Computed values

With transition-state theory on rev-vdW-DF2//r2SCAN+rVV10 (no better than guessing on published processes), we obtain for the initial uptake of dicarbonyl(methylcyclopentadienyl)(nitrosyl)molybdenum with no inhibitor on Cu2O(100) with 5.6 bridging OH per nm² (a model of copper's native oxide) versus amorphous SiO2 with 4.1 OH per nm² (precursor at 10 Pa) (remark: this method missed its lab check on sticking probabilities; first steps on ideal surfaces, not a film's selectivity; one patch of a glass that a learned potential made; the slab has a lower form; this approach missed its lab check on selectivity) a log₁₀(r(oxidised Cu)/r(SiO2)), T = 150 °C of 2.9, a log₁₀(r(oxidised Cu)/r(SiO2)), T = 250 °C of 2.2 and a log₁₀(r(oxidised Cu)/r(SiO2)), T = 350 °C of 1.8.